Computed values

- the reaction HCOOH* → COOH* + H* on Ru(0001) precovered with 3.1 Me-amd per nm², 1.59 nm² cell, Me-amd: N,N'-dimethylacetamidinate: r2SCAN+rVV10//rev-vdW-DF2 (remark: the same calculation in rev-vdW-DF2 missed its lab check on clean surfaces' barriers) E_TS − E_IS, with the adsorbed reactant as initial state 0.14 eV, reverse E_a relative to isolated adsorbed products 1.26 eV
- (CH3)3CNH2* dissociation to (CH3)3CNH* + H* on CO/Mo(110) with 10.7 CO species/nm², periodic surface cell of 1.12 square nanometres: r2SCAN+rVV10//rev-vdW-DF2 (remark: the same calculation in rev-vdW-DF2 missed its lab check on clean surfaces' barriers) E_TS − E_IS, with the adsorbed reactant as initial state 0.93 eV, transition-state energy referenced to the vapour-phase reactant 0.53 eV
- elementary step HI_ad → H_ad + I_ad on the Rh(111) surface in the presence of 3.0 coadsorbed PF3 per nm², periodic surface cell of 1.01 square nanometres: rev-vdW-DF2 (remark: this method missed its lab check on clean surfaces' barriers; the saddle is mainly another motion than the bond's breaking) E_TS − E_IS, with the adsorbed reactant as initial state 0.06 eV, reverse E_a relative to isolated adsorbed products 1.92 eV
- cleavage reaction N2H4(a) → 2 NH2(a) on the NH-covered Ir(211) facet (9.1 NH per square nanometre), periodic surface cell of 1.09 square nanometres: rev-vdW-DF2 (remark: this method missed its lab check on clean surfaces' barriers; the barrier may be too high, as the path starts above the reactants' lowest state; the saddle has no imaginary mode on a rigid slab; the layer rearranges into a higher form than its reference, and a lower one may exist; the barrier may be too low, as DFT didn't follow the whole path) E_TS − E_IS, with the adsorbed reactant as initial state 1.03 eV, ΔE_a,app (covered − clean), with gas-phase reference states 1.68 eV
- the reaction Rh(CH2CHCH2)(CO)2* → Rh(CH2CHCH)(CO)2* + H* on Al/Rh-terminated RhAl(110) precovered with 15.8 Rh per nm², 1.01 nm² cell: optB88-vdW//rev-vdW-DF2 (remark: the same calculation in rev-vdW-DF2 missed its lab check on clean surfaces' barriers; it may split as it lands) E_TS − E_IS, with the adsorbed reactant as initial state 0.34 eV
- NiN* + * → Ni* + N* on Al-terminated NiAl(100), with * a surface site: rev-vdW-DF2 (remark: this method missed its lab check) E_TS − E_IS, with the adsorbed reactant as initial state 0.16 eV
- SiH3Cl* → SiH2Cl* + H* on tetragonal MoSi2(112), Si-terminated, 1.8 C6H6 nm⁻² precoverage, periodic surface cell of 1.65 square nanometres: RPBE//rev-vdW-DF2 (remark: DFT didn't follow the whole path; the reactant is unbound in this method, so this means little) E_TS − E_IS, with the adsorbed reactant as initial state 0.49 eV
- reaction HI* → H* + I* on Al/Cu-terminated θ-CuAl2(101): r2SCAN+rVV10//rev-vdW-DF2 (remark: the same calculation in rev-vdW-DF2 missed its lab check; the saddle is mainly another motion than the bond's breaking) E_TS − E_IS, with the adsorbed reactant as initial state 0.04 eV, transition-state energy referenced to the vapour-phase reactant -0.25 eV
- Si2H6(ads) → SiH3SiH2(ads) + H(ads) on C54 TiSi2(111) (Si termination, C6H6 precoverage 1.7 nm⁻²), periodic surface cell of 1.82 square nanometres: rev-vdW-DF2 (remark: this method missed its lab check on clean surfaces' barriers; an adsorbed state may be short-lived; it may split as it lands) E_TS − E_IS, with the adsorbed reactant as initial state 0.12 eV
- Al(CH3)BrCl(ads) → AlBrCl(ads) + CH3(ads) on Al-terminated ZrAl3-type ZrAl3(110): rev-vdW-DF2 (remark: this method missed its lab check) E_TS − E_IS, with the adsorbed reactant as initial state 0.32 eV, transition-state energy referenced to the vapour-phase reactant -1.67 eV
- BF2* dissociation to BF* + F* at the (111) surface of platinum: optB88-vdW//rev-vdW-DF2 (remark: the same calculation in rev-vdW-DF2 missed its lab check) E_TS − E_IS, with the adsorbed reactant as initial state 1.41 eV
- WO2Cl2* → WOCl2* + O* on Cl-precovered, Si-terminated tetragonal WSi2(112) (8.0 Cl/nm²), periodic surface cell of 1.24 square nanometres: rev-vdW-DF2 (remark: this method missed its lab check on clean surfaces' barriers; the surface itself rearranges; the layer rearranges into a higher form than its reference, and a lower one may exist; an adsorbed state may be short-lived; the layer has a lower arrangement that the search missed; may include a further rebuilding of the surface) E_TS − E_IS, with the adsorbed reactant as initial state 0.86 eV
- dissociation step MoN(PF3)3(ad) → MoN(PF3)2(ad) + PF3(ad) on β-Mo2N(001) with mixed Mo/N termination: optB88-vdW//rev-vdW-DF2 (remark: the same calculation in rev-vdW-DF2 missed its lab check; the program warned about an electronic state) E_TS − E_IS, with the adsorbed reactant as initial state 0.67 eV
- decomposition of Si2H6* to SiH3SiH2* + H* on Ni/Si-terminated NiSi(111) preloaded with 1.9 (EtCp)/nm², periodic surface cell of 1.54 square nanometres: rev-vdW-DF2 (remark: this method missed its lab check on clean surfaces' barriers) E_TS − E_IS, with the adsorbed reactant as initial state 0.08 eV, reverse E_a relative to isolated adsorbed products 1.35 eV
- reaction Co(tmeda)Cl2* → Co(CH3N(CH3)CH2CHN(CH3)CH3)Cl2* + H* on Si-terminated CoSi2(111) precovered with 8.1 Cl per nm², 1.49 nm² cell, tmeda: tetramethylethylenediamine: r2SCAN+rVV10//rev-vdW-DF2 (remark: the same calculation in rev-vdW-DF2 missed its lab check on clean surfaces' barriers; the surface itself rearranges; the barrier may be far too high, as the path may not begin at the reactant's lowest pose) E_TS − E_IS, with the adsorbed reactant as initial state 2.45 eV
- reaction Hf(N(CH3)2)(NH2)(Cp)* → Hf(HN(CH3)2)Cp(NH)* on Hf/N-terminated HfN(100): optB88-vdW//rev-vdW-DF2 (remark: the same calculation in rev-vdW-DF2 missed its lab check) E_TS − E_IS, with the adsorbed reactant as initial state 2.13 eV
- the reaction Ru(acac)2(CO)2* → Ru(acac)2(CO)* + CO* on Al-terminated RuAl(100) precovered with 1.9 acac per nm², 1.61 nm² cell, acac: acetylacetonate: RPBE//rev-vdW-DF2 (remark: an adsorbed state may be short-lived) E_TS − E_IS, with the adsorbed reactant as initial state 1.36 eV
- the reaction HN(CH3)2* → N(CH3)2* + H* on Al-terminated Ni2Al3(10-11): optB88-vdW//rev-vdW-DF2 (remark: the same calculation in rev-vdW-DF2 missed its lab check) E_TS − E_IS, with the adsorbed reactant as initial state 0.75 eV, transition-state energy referenced to the vapour-phase reactant -0.62 eV